2H-molybdenum ditelluride, Ga_Mo center
functional: HSE06
remark: this charge state isn't settled
distance from the Ga atom to its nearest neighbour, Te (charge -2): 2.73 Å
displacement of the Ga atom from the lattice site (charge -2): 0.12 Å